We ran r2SCAN on an O atom (bonded to 2 In and 1 Ga; to 3 In and 1 Ga without the defect; 2.23 Å from the defect) at an O vacancy (charge +2; the missing O was bonded to 2 In and 1 Zn; nearest metals Zn at 2.0 Å, In at 2.1 Å, In at 2.3 Å, Zn at 2.7 Å and Zn at 3.1 Å) in amorphous InGaZnO4 (remark: not checked against measurements; a learned potential made the glass; without the cell's charged background, about 0.2 eV higher per unit of positive charge; with the core hole its sign may differ) and found that its ΔEB(O 1s, initial state) with respect to the pristine-film O average is 0.44 eV and its change in the atom's initial-state O 1s binding energy on introducing the defect is 0.38 eV.